Calculated properties

According to DFT-PBEsol, CuPt-ordered In2PAs (space group R3m) has a ΔE relative to P3m1 of -1.70 meV/atom.